When a sheet of Ga2SeS is calculated with HSE06@PBE (remark: doubtful), the ionization potential is 6.7 eV. We ran HSE06@PBE on a two-dimensional crystal of BiSbS3 (uniaxially strained in-plane by +0.75%, normal to a shortest lattice vector) (remark: doubtful) and found that its ionization potential is 6.4 eV. When a sheet of MgIn2Se4 is calculated with DFT-PBE, the ionization potential is 5.1 eV. We ran DFT-PBEsol on a two-dimensional crystal of gallium(II) telluride and found that its ionization potential is 5.3 eV. When a two-dimensional crystal of BiSbCl6 is calculated with DFT-HSE06, the ionization potential is 7.7 eV. We ran rev-vdW-DF2 on a two-dimensional crystal of molybdenum diselenide (uniaxial Δa/a0 = +1%, with a the shortest lattice vector) and found that its ionization potential is 5.5 eV. We ran AM05 on a two-dimensional crystal of ZrSnS4 and found that its ionization potential is 6.4 eV. When a two-dimensional crystal of ordered WSe0.5Te1.5 is calculated with DFT (LDA) (remark: doubtful), the ionization potential is 4.9 eV. When a sheet of Bi2Te2Se is calculated with HSE06@PBE (remark: doubtful), the ionization potential is 5.7 eV. When a two-dimensional crystal of vanadia (uniaxial Δa/a0 = -1.2%, with a the shortest lattice vector) is calculated with DFT-PBE, the ionization potential is 8.8 eV. When a two-dimensional crystal of tin monotelluride (uniaxially strained in-plane by +1.5%, normal to a shortest lattice vector) is calculated with HSE06@PBE (remark: doubtful: the k-points may have missed a band edge, or a crossing of bands), the ionization potential is 4.0 eV. When a sheet of WS2 (+2% uniaxial strain in its plane, at right angles to a shortest lattice vector, other dimensions held) is calculated with DFT-PBE, the ionization potential is 5.7 eV.